Simulation summary

With PBEsol on r2SCAN geometries, we obtain for one impact of a neutral 25 eV Ar atom on free monolayer of h-BN (incident along the normal, aimed at a point 0.1 Å from the highest B atom, on a line that passes 0.10 Å from B at the top and 1.38 Å from N at the top, slab at 0 K, at the moment of the greatest force on the projectile) (remark: not checked against measurements; one trajectory, not a mean) a potential energy referenced to the undisturbed surface and a distant projectile of 12.49 eV.

With RPBE on r2SCAN geometries, we obtain for one impact of a neutral 25 eV Xe atom on bare TiN(100) surface (incident along the normal, aimed at a point 0.1 Å from the highest Ti atom, on a line that passes 0.10 Å from Ti 0.2 Å below the top and 0.10 Å from N 2.2 Å below the top, slab at 0 K, at the moment of the greatest force on the projectile) (remark: not checked against measurements; one trajectory, not a mean) a potential energy referenced to the undisturbed surface and a distant projectile of 10.54 eV.

With r2SCAN+rVV10 on r2SCAN geometries, we obtain for one impact of a neutral 25 eV Ar atom on clean Si(100)-p(2×2) (buckled dimers) + 16.9 F/nm² (incidence along the normal, impact parameter b = 1.43 Å to F at height 0.7 Å above the top and b = 1.53 Å to F at height 0.7 Å above the top, aimed 0.1 Å from the highest Si atom, slab at 0 K, at maximum projectile force) (remark: not checked against measurements; one trajectory, not a mean) a potential energy referenced to the undisturbed surface and a distant projectile of 14.07 eV.

Calculations on one impact of a neutral 50 eV Ar atom on amorphous SiO2 with fluorine, reconstructed (normal incidence, impact parameter 0.81 Å to a topmost F and 1.47 Å to Si at 1.3 Å below the top, T = 0 K, at maximum force on the projectile) with r2SCAN+rVV10 on r2SCAN geometries (remark: not checked against measurements; one trajectory, not a mean; a learned potential made the glass) yield a potential energy referenced to the undisturbed surface and a distant projectile of 13.82 eV.

Calculations on one impact of a neutral 35 eV Ar atom on rearranged a-Si3N4 + F + NH system (incidence angle 0° from the normal, aiming point displaced 0.1 Å from the centre of the widest gap between the outermost atoms, closest approach of the incident line 0.24 Å to H 1.7 Å down and 0.37 Å to N 2.5 Å down from the top, substrate temperature 0 K, at the moment of largest force on the projectile) with DFT (r2SCAN) (remark: not checked against measurements; one trajectory, not a mean; a learned potential made the glass) yield a potential energy referenced to the undisturbed surface and a distant projectile of 11.12 eV.

With PBEsol on r2SCAN geometries, we obtain for one impact of a neutral 50 eV Ar atom on monolayer of MoS2 (incident at 75° from the normal, on a line that passes 1.74 Å from S at the top and 1.81 Å from S at the top, slab at 0 K, at the moment of the greatest force on the projectile) (remark: not checked against measurements; one trajectory, not a mean) a potential energy referenced to the undisturbed surface and a distant projectile of 3.66 eV.

Calculations on one impact of a neutral 25 eV H atom on monolayer of WS2 (incident along the normal, aimed at a point 0.1 Å from the highest W atom, on a line that passes 1.77 Å from S at the top and 1.80 Å from S at the top, slab at 0 K, at the moment of the greatest force on the projectile) with RPBE on r2SCAN geometries (remark: not checked against measurements; one trajectory, not a mean) yield a potential energy referenced to the undisturbed surface and a distant projectile of 24.85 eV.

Calculations on one impact of a neutral 25 eV Kr atom on Mo(110)-(2×1)-O, 0.5 ML O in threefold hollow sites (incident along the normal, on a line that passes 0.97 Å from Mo 0.1 Å below the top and 1.70 Å from Mo at the top, slab at 0 K, at the moment of the greatest force on the projectile) with DFT (r2SCAN) (remark: not checked against measurements; one trajectory, not a mean) yield a potential energy referenced to the undisturbed surface and a distant projectile of 12.43 eV.

Calculations on one impact of a neutral 25 eV Ar atom on bare MgO(100) (incident along the normal, on a line that passes 0.62 Å from O at the top and 1.48 Å from Mg at the top, slab at 0 K, at the moment of the greatest force on the projectile) with PBEsol on r2SCAN geometries (remark: not checked against measurements; one trajectory, not a mean) yield a potential energy referenced to the undisturbed surface and a distant projectile of 8.97 eV.

Calculations on one impact of a neutral 50 eV Ar atom on (2×1)-reconstructed Si0.5Ge0.5(100) surface with every dimer atom capped by a single Cl (incident at 75° from the normal, on a line that passes 1.85 Å from Cl 1.9 Å above the top and 1.08 Å from Cl 2.0 Å above the top, slab at 0 K, at the moment of the greatest force on the projectile) with RPBE on r2SCAN geometries (remark: not checked against measurements; one trajectory, not a mean) yield a potential energy referenced to the undisturbed surface and a distant projectile of 7.43 eV.

Calculations on one impact of a neutral 50 eV Ar atom on pristine copper (111) surface (at peak projectile force in an impact at 75° to the surface normal on a slab at 0 K, incoming line at perpendicular distances of 1.76 and 1.16 Å from two uppermost Cu atoms) with DFT (r2SCAN) (remark: not checked against measurements; one trajectory, not a mean) yield a potential energy referenced to the undisturbed surface and a distant projectile of 3.90 eV.

With DFT (r2SCAN), we obtain for one impact of a neutral 25 eV Ne atom on pristine tungsten (110) surface (normal incidence, impact line 0.87 Å from a top W atom and 0.84 Å from another W atom 2.1 Å below the top, slab at 0 K, at peak force on the projectile) (remark: not checked against measurements; one trajectory, not a mean) a potential energy referenced to the undisturbed surface and a distant projectile of 17.43 eV.